Computed values

According to DFT-r2SCAN, an added Al atom (bonded to 3 O at 1.84 to 1.90 Å and 1 Mo at 2.75 Å; 1.0 Å outside the electrode's outer plane) at Al on Mo's site (1.0 Å outside the electrode's outer plane) in a stack of metal-insulator-metal stack (amorphous Al2O3, Mo(110) electrodes, O excess of 6.2 atoms/nm²) (remark: one small model of the interface; the stack has a lower, rebuilt form) has a ground-state Bader charge of Al of 1.93 e.
According to RPBE on rescaled rev-vdW-DF2 geometries, one hydrogen atom incorporated in delta-phase Ni2Si at the nickel lattice site 4.4 Å below the (100) surface terminated by nickel (axes b < a < c, H sits at the side of the vacancy, whose formation is included) (remark: the same calculation in rev-vdW-DF2 missed its lab check on pure metals; the clean slab may be magnetic) has a ΔE_sub for H replacing Ni, gas-phase ½ H2 and ferromagnetic solid Ni references of 1.85 eV.